Simulation summary

r²SCAN+rVV10 gives a tetragonal BiOBr (001)/monoclinic Ta$_{2}$O$_{5}$ (110) junction a work per unit area to separate the interface into two free surfaces of 0.307 J/m², a shortest nearest-neighbour distance across the interface of 2.89 Å and an interface dipole of -0.890 eV.
r²SCAN+rVV10 predicts that Pm-3m ScRh3(100) on Fm-3m KF(100) has a shortest nearest-neighbour distance across the interface of 2.27 Å and an interface dipole of 4.26 eV.
r²SCAN+rVV10 predicts that P21/m Nb2Se3(10-1) on I-42d CdSiAs2(110) (remark: this method failed a lab check: work of separation) has a work per unit area to separate the interface into two free surfaces of 0.347 J/m².
r²SCAN+rVV10 gives Ta (110) bonded to TaN-ended Ta$_{2}$N (10−11) a reversible work per unit area to separate the interface into two free surfaces of 3.71 J/m², a work of adhesion W$_{ad}$ (at most 2γ_metal) of 3.71 J/m², a contact angle θ of 72.7 deg and an interfacial separation of 1.75 Å.
a dielectric-dependent hybrid + spin-orbit coupling gives β-Al0.5In0.5GaO3/β-AlIn0.5Ga0.5O3 on β-AlIn0.5Ga0.5O3(001) (remark: this method failed a lab check: barrier for holes) a valence band offset ΔE$_{v}$ (positive if lower in β-AlIn$_{0.5}$Ga$_{0.5}$O$_{3}$) of 0.255 eV.
HSE06 + spin-orbit coupling gives the In$_{0.6875}$Al$_{0.3125}$As$_{0.6875}$P$_{0.3125}$/Ga$_{0.375}$In$_{0.625}$P heterojunction, pseudomorphic on InP(110) a conduction band offset ΔE$_{c}$ (positive if lower in In$_{0.6875}$Al$_{0.3125}$As$_{0.6875}$P$_{0.3125}$) of -0.166 eV, a valence band offset ΔE$_{v}$ (positive if lower in Ga0.375In0.625P) of 0.0623 eV, a theoretical band gap E$_{g}$ of In$_{0.6875}$Al$_{0.3125}$As$_{0.6875}$P$_{0.3125}$ of 1.31 eV and a theoretical band gap E$_{g}$ of Ga0.375In0.625P of 1.20 eV.
r²SCAN+rVV10 predicts that Bi (0001) bonded to Ca-ended CaZrO$_{3}$ (010) (remark: this method failed a lab check: a work of adhesion's change between two substrates) has a reversible work per unit area to separate the interface into two free surfaces of 0.430 J/m², a work of adhesion W$_{ad}$ (at most 2γ_metal) of 0.426 J/m² and a contact angle θ of 68.2 deg.
r²SCAN+rVV10 with HSE06 band edges predicts that the HfO$_{2}$ (110) (Pca2$_{1}$)/SiO$_{2}$ (100) (I-42d) heterointerface, fit 2 has a valence band offset ΔE$_{v}$ (positive if lower in SiO$_{2}$) of -0.0724 eV and a conduction band offset ΔE$_{c}$ (positive if lower in SiO$_{2}$) of -1.86 eV.